DFT-HSE06 run on HfRhIrSn [F-43m] finished: mean density of states in a window of roughly ±0.2 eV centred on EF = 0.586 states/eV per atom, mean magnitude of the group velocity on the Fermi surface = 4.811 10⁵ m/s
GAM run on BaSrZnF₆ [Imm2] finished: hole effective mass mh* harmonically averaged over directions = 4.534 mₑ